DFT results

Calculations on Au₃Ba₈Cu (R3̄m) with r²SCAN+rVV10 yield a net spin moment μS from a spin-orbit calculation of 0.36 μB per formula unit. With r2SCAN, we obtain for LaPtRhSb₂ (P4/nmm) a DOS(EF) of 0.41 per eV per atom. With r2SCAN, we obtain for NiRu₂ (Cmcm) a ħω_p (intraband, unscreened) of 4.57 eV, a minimum unscreened ħω_p over polarizations of 3.89 eV, a lowest bulk plasmon energy of 9.84 eV, a −Re(ε)/Im(ε) at a wavelength of 633 nm of 0.32, a solar absorptivity of the opaque material of 27 % and a luminous transmittance T_lum for a 10 nm thin film of 7 %. Calculations on C₂₂H₃₂N₄O₄ (P1̄) with r²SCAN+rVV10 yield a C11 of 26.6 GPa, a C12 of 8.0 GPa, a C13 of 8.0 GPa, a C22 of 34.2 GPa, a C23 of 10.5 GPa and a C33 of 15.3 GPa. With r²SCAN+rVV10, we obtain for CF₂Sc₂ (R3̄m) a conduction-band effective mass of 0.72 m_e. With r²SCAN+rVV10, we obtain for Hg2AsCl2 (C2/m) a calculated band-gap energy of 1.57 eV. Calculations on caesium copper trichloride (C2/m) with r²SCAN+rVV10 yield a mh* along b of 4.8 m_e, a hole eff. mass (5° from c) of 9.9 m_e and an effective mass of holes at 5° to the bc-plane normal of 32 m_e. With r²SCAN+rVV10, we obtain for Hg3Bi4Sb2 (P-1) a DOS(EF) of 0.29 per eV per atom. Calculations on CeCoSb₂ (P4/nmm) with r2SCAN yield a Ce 5d orbital occupancy per atom of 2.4, a Ce 5d-band center vs. EF (occupied states) of -2.67 eV, a Ce 4f orbital occupancy per atom of 1.2, a Ce 4f-band center vs. EF (occupied states) of -0.44 eV, a Co 3d orbital occupancy per atom of 7.9 and a Co 3d-band center vs. EF (occupied states) of -1.88 eV. With r2SCAN, we obtain for Ti2Pd3Cu3 (R32) a reflectance at 450 nm of 51 %, a reflectance at 550 nm of 47 %, a reflectance at 633 nm of 57 % and a reflectance at 650 nm of 58 %. Calculations on F₅OTl₂W (I4mm) with r²SCAN+U+rVV10 yield a conduction-band effective mass of 0.74 m_e. With r2SCAN, we obtain for BLiSe₂ (I4̄2d) a m*_DOS (electrons) of 0.42 m_e, an effective density of states in the conduction band at 300 K of 6.9e+18 cm⁻³, an energy separation between the two lowest conduction bands of 1.83 eV, a mh of 0.44 m_e, a hole DOS effective mass of 0.43 m_e and a NV (300 K) of 7.1e+18 cm⁻³. With r2SCAN, we obtain for Ni₅Rh₆W (C2/m) a magnetisation μ0M of 0.48 T and a Fermi-level spin polarization of -34 %. Calculations on Co₃O₁₆P₄Sb (Pm) with r²SCAN+U yield a principal EFG component Vzz at the Sb site of 11.9 ×10²¹ V/m², an asymmetry parameter η of the Sb EFG tensor of 0.64, a magnitude of e²qQ/h at the Sb site of 156 MHz and a Sb NQR frequency ν_NQR (highest line) of 43.9 MHz. Calculations on Cu₂Hf₂Pd₃ (C2/m) with r2SCAN yield a C44 of 102 GPa, a C55 of 63.6 GPa, a C66 of 84.7 GPa, a C15 of -14.9 GPa, a C25 of -2.4 GPa and a C35 of 16.1 GPa. With r2SCAN, we obtain for Cu₄GaGe₃Sr₂ (P4̄m2) an Im ε_inter at ħω = 0.5 eV of 49, an Im ε_inter at ħω = 0.75 eV of 35, an Im ε_inter at ħω = 1 eV of 21, an Im ε_inter at ħω = 1.25 eV of 19, an Im ε_inter at ħω = 1.5 eV of 20 and an Im ε_inter at ħω = 2 eV of 10. With r2SCAN, we obtain for NpO₈P₂Rb (C2/m) a conduction-band effective mass of 14.00 m_e. With r2SCAN, we obtain for ZrNiRu2B (P4/mmm) a principal EFG component Vzz at the Zr site of -2.71 ×10²¹ V/m², an asymmetry parameter η of the Zr EFG tensor of 0.00, a magnitude of e²qQ/h at the Zr site of 11.5 MHz, a Zr NQR frequency ν_NQR (highest line) of 3.45 MHz, a principal EFG component Vzz at the Ni site of 1.81 ×10²¹ V/m² and an asymmetry parameter η of the Ni EFG tensor of 0.00. Calculations on C₁₀H₁₂ClN₃O (P1̄) with r²SCAN+rVV10 yield a me* (8° from [001]) of 3.9 m_e, an electron effective mass at 13° from the b axis of 6.7 m_e and a mn* at 11° to the bc-plane normal of 22 m_e. With r²SCAN+U+rVV10, we obtain for C₄H₆K₂MoO₁₁ (P2₁) a C 2p orbital occupancy per atom of 2.2, a barycentre of the filled part of the C 2p band referenced to the valence band edge Ev of -5.70 eV, an O 2p orbital occupancy per atom of 4.6 and a barycentre of the filled part of the O 2p band referenced to the valence band edge Ev of -3.65 eV. With r2SCAN, we obtain for LaCu2Zn (P63/mmc) a La 5d orbital occupancy per atom of 2.5, a La 5d-band center vs. EF (occupied states) of -2.09 eV, a La 4f orbital occupancy per atom of 0.2, a La 4f-band center vs. EF (occupied states) of -1.87 eV, a Cu 3d orbital occupancy per atom of 9.7 and a Cu 3d-band center vs. EF (occupied states) of -3.29 eV. With r2SCAN, we obtain for SmZn₂ (Imma) a real permittivity ε′ at 633 nm of -6.0 and a dielectric loss factor ε″ at 633 nm wavelength of 17. Calculations on orthominasragrite (VO(SO₄)·5H₂O) with r²SCAN+U+rVV10 yield a magnetisation μ0M of 0.059 T. With r2SCAN, we obtain for BiO₆Sr₂V (Cmc2₁) a formation enthalpy of -2.68 eV/atom.